{"formula": "In5Ti2", "sg": "P4/mbm", "case": "niobium dopant on an indium site (site 2 of 2), doped with 10% niobium", "xc": "r²SCAN", "mean density of states in a window of roughly ±0.4 eV centred on EF [states/eV per atom]": 0.716}
{"formula": "Cr5B2P", "sg": "Fmmm", "xc": "r²SCAN", "mean density of states in a window of roughly ±0.4 eV centred on EF [states/eV per atom]": 0.928}
{"formula": "Al4AuGe2Sr", "sg": "R-3m", "xc": "BLYP", "mean density of states in a window of roughly ±0.4 eV centred on EF [states/eV per atom]": 0.197}
{"formula": "AgAu4In", "sg": "C2", "xc": "PBEsol", "mean density of states in a window of roughly ±0.4 eV centred on EF [states/eV per atom]": 0.307, "mixing enthalpy with respect to R32 Ag5In and R32 Au5In [meV per atom]": -28.38}
{"formula": "Cu4In3Sn3Sb2", "sg": "Cm", "xc": "HSEsol", "mean density of states in a window of roughly ±0.4 eV centred on EF [states/eV per atom]": 0.314}
{"formula": "La6Sb2AsTe3", "sg": "P-1", "case": "neutral Te vacancy (site 2 of 2), 36-atom cell", "xc": "HSEsol", "mean density of states in a window of roughly ±0.4 eV centred on EF [states/eV per atom]": 0.386}
{"formula": "MgO4V2", "sg": "I41/amd", "case": "bismuth dopant on a vanadium site, site fraction 1/8", "xc": "vdW-DF-cx", "mean density of states in a window of roughly ±0.4 eV centred on EF [states/eV per atom]": 0.658, "spin polarization around the Fermi energy [%]": 4.95, "total magnetization of the cell [Bohr magnetons]": 1.744, "highest spin magnetic moment among all atomic sites [Bohr magnetons]": 1.614}
{"formula": "BaCu2Ge2Y", "sg": "P-3m1", "xc": "optB88-vdW", "mean density of states in a window of roughly ±0.4 eV centred on EF [states/eV per atom]": 0.448}
{"formula": "AuCu2La2", "sg": "P4/mbm", "xc": "TM", "mean density of states in a window of roughly ±0.4 eV centred on EF [states/eV per atom]": 0.786}
{"formula": "rhombohedral BaBiO3", "case": "selenium dopant on an oxygen site, site fraction 1/18", "xc": "PBEsol", "remark": "doubtful: the average over energy may be far from the value at the Fermi level itself, and can even change the other way", "mean density of states in a window of roughly ±0.4 eV centred on EF [states/eV per atom]": 0.092}
{"formula": "CoScSn4", "sg": "Fmmm", "xc": "r²SCAN", "mean density of states in a window of roughly ±0.4 eV centred on EF [states/eV per atom]": 0.486}
{"formula": "In3Sc2Sr", "sg": "P4/mmm", "xc": "OFR2", "mean density of states in a window of roughly ±0.4 eV centred on EF [states/eV per atom]": 0.706}
{"formula": "S8SnZr4", "sg": "R-3m", "case": "neutral zirconium self-interstitial, supercell of 26 atoms", "xc": "optB88-vdW", "mean density of states in a window of roughly ±0.4 eV centred on EF [states/eV per atom]": 0.490}
{"formula": "Co8Ni3Rh5", "sg": "P3m1", "case": "platinum dopant on a cobalt site (site 1 of 8), doped with 12.5% platinum", "xc": "LDA", "mean density of states in a window of roughly ±0.4 eV centred on EF [states/eV per atom]": 1.306, "spin polarization around the Fermi energy [%]": -19.76, "total magnetization of the cell [Bohr magnetons]": 14.98, "highest spin magnetic moment among all atomic sites [Bohr magnetons]": 1.750}
{"formula": "Ti2NbB4", "sg": "Immm", "case": "Ta substituting for Nb, 1 in 5", "xc": "MS-PBEl", "mean density of states in a window of roughly ±0.4 eV centred on EF [states/eV per atom]": 0.290}
{"formula": "Au6In", "sg": "R-3", "xc": "LDA", "mean density of states in a window of roughly ±0.4 eV centred on EF [states/eV per atom]": 0.307}
{"formula": "Ge2TaV2Zr", "sg": "P4mm", "case": "hafnium dopant on a zirconium site, site fraction 1/4", "xc": "HSE06", "mean density of states in a window of roughly ±0.4 eV centred on EF [states/eV per atom]": 0.310}
{"formula": "rocksalt CrN", "sg": "Fm-3m", "case": "tantalum dopant on a chromium site, site fraction 1/16", "xc": "PBEsol", "remark": "not the ground state", "mean density of states in a window of roughly ±0.4 eV centred on EF [states/eV per atom]": 0.905, "spin polarization around the Fermi energy [%]": 49.55, "highest spin magnetic moment among all atomic sites [Bohr magnetons]": 1.919}
{"formula": "AsBa4", "sg": "Pm-3m", "xc": "r²SCAN", "mean density of states in a window of roughly ±0.4 eV centred on EF [states/eV per atom]": 1.030}
{"formula": "Cu3La3Pd", "sg": "C2", "xc": "SOGGA11", "mean density of states in a window of roughly ±0.4 eV centred on EF [states/eV per atom]": 0.848}
{"formula": "InMgZr2", "sg": "P4/mmm", "case": "zinc dopant on an indium site, site fraction 1/8", "xc": "r2SCAN+SOC", "mean density of states in a window of roughly ±0.4 eV centred on EF [states/eV per atom]": 0.783}
{"formula": "NiV7", "sg": "Im-3m", "case": "neutral vanadium vacancy (next to 2 Ni and 6 V), supercell of 32 atoms", "xc": "PBEsol", "mean density of states in a window of roughly ±0.4 eV centred on EF [states/eV per atom]": 1.366}
{"formula": "In4PdZn", "sg": "P4/mmm", "case": "aluminum dopant on an indium site, site fraction 1/16", "xc": "HSE06", "mean density of states in a window of roughly ±0.4 eV centred on EF [states/eV per atom]": 0.277}
{"formula": "C4Si3", "sg": "Imm2", "case": "gallium dopant on a silicon site (site 6 of 6), doped with 16.7% gallium", "xc": "PBEsol", "mean density of states in a window of roughly ±0.4 eV centred on EF [states/eV per atom]": 0.128}
{"formula": "CN3Nb2Ta2", "sg": "P-3m1", "case": "oxygen dopant on a nitrogen site (next to 6 Ta), doped with 16.7% oxygen", "xc": "HSE06", "mean density of states in a window of roughly ±0.4 eV centred on EF [states/eV per atom]": 0.291}
{"formula": "Mg2ScCu", "sg": "P4mm", "case": "neutral Cu-on-Mg antisite (12-fold site), 32-atom cell", "xc": "PBEsol", "mean density of states in a window of roughly ±0.4 eV centred on EF [states/eV per atom]": 0.649}
{"formula": "HfMoN2", "sg": "P312", "case": "tungsten dopant on a molybdenum site (site 1 of 3), site fraction 1/9", "xc": "optB88-vdW", "mean density of states in a window of roughly ±0.4 eV centred on EF [states/eV per atom]": 0.334}
{"formula": "Al2Ga3P2Sb3", "sg": "R3m", "xc": "PBEsol", "mean density of states in a window of roughly ±0.4 eV centred on EF [states/eV per atom]": 0.046}
{"formula": "Ba2CaSr", "sg": "F-43m", "case": "cadmium dopant on a calcium site, site fraction 1/8", "xc": "AM05", "mean density of states in a window of roughly ±0.4 eV centred on EF [states/eV per atom]": 1.468}
{"formula": "Ag4Al3Sr2Zn", "sg": "P-4m2", "case": "germanium dopant on an aluminum site (4-fold site), site fraction 1/12", "xc": "r²SCAN", "mean density of states in a window of roughly ±0.4 eV centred on EF [states/eV per atom]": 0.481}
{"formula": "L12 Ir3Ta", "xc": "vdW-DF", "mean density of states in a window of roughly ±0.4 eV centred on EF [states/eV per atom]": 0.417}
{"formula": "InZr2", "sg": "P63/mmc", "case": "neutral hydrogen interstitial, supercell of 36 atoms", "xc": "r²SCAN", "mean density of states in a window of roughly ±0.4 eV centred on EF [states/eV per atom]": 0.911}